Calculated properties

| Compound | Space group | Case | Functional | Absolute Seebeck coefficient S(T = 600 K) at doping level N = 1e+18 cm⁻³ [μV K⁻¹] | Absolute Seebeck coefficient S(T = 600 K) at doping level N = 1e+19 cm⁻³ [μV K⁻¹] | Absolute Seebeck coefficient S(T = 600 K) at doping level N = 1e+20 cm⁻³ [μV K⁻¹] | Absolute Seebeck coefficient S(T = 600 K) at doping level N = 1e+21 cm⁻³ [μV K⁻¹] |
|---|---|---|---|---|---|---|---|
| NaCl-type NaH | - | electrons in the conduction band | r2SCAN with spin–orbit coupling | -639 | -441 | -247 | -88 |
| MgCd3Te4 | I-42m | holes | HSE06 with spin–orbit coupling | 580 | 383 | 196 | 68 |